Compound; System; Method; Remark; Nuclear quadrupole coupling constant C_Q of ⁶⁷Zn [MHz]; Electric field gradient asymmetry parameter
amorphous InGaZnO4; "Zn atom (bonded to 4 O; 3.12 Å from the defect) at an O vacancy (charge 0; the missing O was bonded to 2 In and 1 Zn; nearest metals Zn at 1.7 Å, In at 1.8 Å, In at 2.2 Å, Zn at 2.7 Å and Zn at 3.1 Å)"; r2SCAN; "such values missed their lab check; a learned potential made the glass"; -33.7; 0.32